| compound | case | theory | remark | result |
|---|---|---|---|---|
| amorphous In-Zn oxide (In:Zn = 5:1) | In atom (bonded to 5 O; 3.49 Å from the defect) at interstitial H (charge -1; as H on metal; nearest metals In at 1.9 Å, In at 1.9 Å, In at 3.2 Å, In at 3.2 Å and In at 3.5 Å) | HSE06 on r²SCAN geometries | such values missed their lab check, which had only other elements; a learned potential made the glass; usually not the lowest form at this charge; includes a lasting rearrangement of the glass | quadrupole coupling C_Q of ¹¹⁵In -311 MHz |
| non-crystalline In–Ga–Zn oxide with [In]:[Ga]:[Zn] = 10:1:1 | In atom (bonded to 6 O at 2.09 to 2.58 Å), quenched structure 6, no defects | r²SCAN | such values missed their lab check, which had only other elements; a learned potential made the glass | quadrupole coupling C_Q of ¹¹⁵In 286 MHz; field-gradient asymmetry η 0.39 |
| amorphous In-Ga oxide (In:Ga = 3:1) | In atom (neighbours O at 2.05, 2.13, 2.21 and 2.33 Å; H at 1.79 Å; nearest metal In at 3.14 Å; 1.79 Å from the defect) at interstitial H (charge -1; as H on metal; nearest metals In at 1.8 Å, Ga at 2.1 Å, In at 2.7 Å, In at 2.9 Å and In at 3.3 Å) | LAK on r²SCAN geometries | such values missed their lab check, which had only other elements; a learned potential made the glass; usually not the lowest form at this charge; the sign means little, as η is near 1 | quadrupole coupling C_Q of ¹¹⁵In 371 MHz; field-gradient asymmetry η 0.96 |
| amorphous In-Ga-Zn oxide (In:Ga:Zn = 2:3:1) | In atom (with a share of the trapped electrons; neighbours O at 2.13, 2.20, 2.37 and 2.42 Å; nearest metal Zn at 2.82 Å; 5.24 Å from the defect) at interstitial H (charge -1; as a hydroxyl; nearest metals Ga at 2.5 Å, In at 2.7 Å, In at 2.8 Å, In at 3.0 Å and Ga at 3.0 Å) | HSE06 on r²SCAN geometries | such values missed their lab check, which had only other elements; a learned potential made the glass; it may ionize in a larger cell; metals trap two of the electrons, and in HSE06 such forms are almost never as stable as charge +1 | quadrupole coupling C_Q of ¹¹⁵In -287 MHz; field-gradient asymmetry η 0.34 |
| non-crystalline In–Ga–Zn oxide with [In]:[Ga]:[Zn] = 4:1:1 | In atom (bonded to 6 O; to 5 O without the defect; 3.90 Å from the defect) at an O vacancy with one H 2.5 Å away (charge -1; as H on metal; the missing O was bonded to 4 In; the metals nearest to the vacant site are In at 1.9 Å, In at 2.0 Å, In at 2.0 Å, In at 2.4 Å and In at 3.7 Å) | r²SCAN | such values missed their lab check, which had only other elements; a learned potential made the glass; the structure isn't a minimum in HSE06; it may ionize in a larger cell; metals trap two of the electrons, and in HSE06 such forms are almost never as stable as charge +1; includes a lasting rearrangement of the glass | quadrupole coupling C_Q of ¹¹⁵In -203 MHz; field-gradient asymmetry η 0.49 |
| amorphous indium-gallium oxide (1:1 In:Ga) | In atom (bonded to 5 O; 3.87 Å from the defect) at an O vacancy holding one H (charge -1; as H on metal; the missing O was bonded to 2 In and 1 Ga; nearest metals Ga at 1.5 Å, In at 1.8 Å, In at 2.3 Å, Ga at 3.0 Å and Ga at 3.3 Å) | HSE06 on r²SCAN geometries | such values missed their lab check, which had only other elements; a learned potential made the glass; it may ionize in a larger cell; metals trap two of the electrons, and in HSE06 such forms are almost never as stable as charge +1 | quadrupole coupling C_Q of ¹¹⁵In 310 MHz |
| amorphous indium-gallium oxide (2:1 In:Ga) | In atom (bonded to 6 O; to 5 O without the defect; 2.53 Å from the defect) at interstitial H (charge +1; as a hydroxyl; nearest metals In at 2.5 Å, In at 2.5 Å, In at 2.8 Å, In at 3.0 Å and In at 3.1 Å) | LAK on r²SCAN geometries | such values missed their lab check, which had only other elements; a learned potential made the glass | quadrupole coupling C_Q of ¹¹⁵In 282 MHz |
| non-crystalline In–Ga–Zn oxide with [In]:[Ga]:[Zn] = 3:1:1 | In atom (neighbours O at 2.07, 2.08 and 2.09 Å; H at 1.71 Å; nearest metal Zn at 3.05 Å; 1.71 Å from the defect) at an O vacancy holding one H (charge -1; as H on metal; the missing O was bonded to 3 In and 1 Ga; nearest metals Ga at 1.6 Å, In at 1.8 Å, In at 2.3 Å, In at 2.7 Å and In at 3.4 Å) | LAK on r²SCAN geometries | such values missed their lab check, which had only other elements; a learned potential made the glass; metals trap two of the electrons, and in HSE06 such forms are almost never as stable as charge +1 | quadrupole coupling C_Q of ¹¹⁵In -277 MHz; field-gradient asymmetry η 0.19 |
| amorphous indium-zinc oxide (1:3 In:Zn) | In atom (bonded to 5 O; 3.39 Å from the defect) at interstitial H (charge -1; as a hydroxyl; nearest metals In at 2.4 Å, In at 2.5 Å, Zn at 2.6 Å, Zn at 2.8 Å and In at 3.0 Å) | LAK on r²SCAN geometries | such values missed their lab check, which had only other elements; a learned potential made the glass; it may ionize in a larger cell; metals trap two of the electrons, and in HSE06 such forms are almost never as stable as charge +1 | quadrupole coupling C_Q of ¹¹⁵In 176 MHz |
| amorphous indium-zinc oxide (2:1 In:Zn) | In atom (with a share of the trapped electrons; neighbours O at 2.11, 2.21, 2.27 and 2.52 Å; nearest metal In at 2.86 Å; 1.65 Å from the defect) at an O vacancy (charge 0; the missing O was bonded to 3 In and 1 Zn; nearest metals In at 1.6 Å, Zn at 1.8 Å, In at 2.0 Å, In at 2.9 Å and In at 3.7 Å) | HSE06 on r²SCAN geometries | such values missed their lab check, which had only other elements; a learned potential made the glass; includes a lasting rearrangement of the glass; the sign means little, as η is near 1 | quadrupole coupling C_Q of ¹¹⁵In -332 MHz; field-gradient asymmetry η 0.99 |
| amorphous indium-gallium oxide (1:2 In:Ga) | In atom (bonded to 5 O; to 6 O without the defect; 2.22 Å from the defect) at an O vacancy (charge +2; the missing O was bonded to 1 In and 2 Ga; nearest metals Ga at 2.0 Å, Ga at 2.1 Å, In at 2.2 Å, Ga at 3.3 Å and Ga at 3.5 Å) | LAK on r²SCAN geometries | such values missed their lab check, which had only other elements; a learned potential made the glass | quadrupole coupling C_Q of ¹¹⁵In -206 MHz |
| non-crystalline In–Ga–Zn oxide with [In]:[Ga]:[Zn] = 3:2:1 | In atom (neighbours O at 2.01, 2.10, 2.11 and 2.21 Å; H at 1.75 Å; nearest metal In at 3.16 Å; 1.75 Å from the defect) at an O vacancy holding two H (charge 0; as two H on metals; the missing O was bonded to 3 In and 1 Ga; nearest metals In at 2.1 Å, Ga at 2.2 Å, In at 2.4 Å, In at 2.4 Å and Ga at 3.7 Å) | LAK on r²SCAN geometries | such values missed their lab check, which had only other elements; a learned potential made the glass | quadrupole coupling C_Q of ¹¹⁵In -177 MHz; field-gradient asymmetry η 0.06 |
| amorphous In2O3 | In atom (bonded to 6 O; 3.66 Å from the defect) at interstitial H (charge -1; as H on metal; nearest metals In at 1.7 Å, In at 3.1 Å, In at 3.1 Å, In at 3.2 Å and In at 3.5 Å) | r²SCAN | such values missed their lab check, which had only other elements; a learned potential made the glass; usually not the lowest form at this charge; includes a lasting rearrangement of the glass | quadrupole coupling C_Q of ¹¹⁵In 174 MHz; field-gradient asymmetry η 0.24 |
| non-crystalline In–Ga–Zn oxide with [In]:[Ga]:[Zn] = 1:1:4 | In atom (bonded to 6 O; 3.59 Å from the defect) at an O vacancy with one H 3.4 Å away (charge -1; as H on metal; the missing O was bonded to 1 Ga and 2 Zn; the metals nearest to the vacant site are Zn at 1.6 Å, Zn at 1.7 Å, Zn at 2.1 Å, Zn at 2.2 Å and Zn at 3.3 Å) | r²SCAN | such values missed their lab check, which had only other elements; a learned potential made the glass; it may ionize in a larger cell; metals trap two of the electrons, and in HSE06 such forms are almost never as stable as charge +1; includes a lasting rearrangement of the glass | quadrupole coupling C_Q of ¹¹⁵In 209 MHz; field-gradient asymmetry η 0.56 |
| amorphous In-Zn oxide (In:Zn = 1:2) | In atom (bonded to 5 O; 3.72 Å from the defect) at an O vacancy holding one H (charge -1; as H on metal; the missing O was bonded to 3 In and 1 Zn; nearest metals In at 2.2 Å, In at 2.2 Å, Zn at 2.3 Å, In at 2.3 Å and In at 3.1 Å) | r²SCAN | such values missed their lab check, which had only other elements; a learned potential made the glass; it may ionize in a larger cell; metals trap two of the electrons, and in HSE06 such forms are almost never as stable as charge +1 | quadrupole coupling C_Q of ¹¹⁵In 187 MHz; field-gradient asymmetry η 0.79 |
| amorphous In-Ga oxide (In:Ga = 1:5) | In atom (bonded to 5 O; 3.52 Å from the defect) at an O vacancy with one H 4.1 Å away (charge +1; as H on metal; the missing O was bonded to 3 Ga; the metals nearest to the vacant site are Ga at 2.2 Å, Ga at 2.6 Å, Ga at 2.9 Å, Ga at 3.1 Å and Ga at 3.1 Å) | r²SCAN | such values missed their lab check, which had only other elements; a learned potential made the glass | quadrupole coupling C_Q of ¹¹⁵In 88 MHz; field-gradient asymmetry η 0.85 |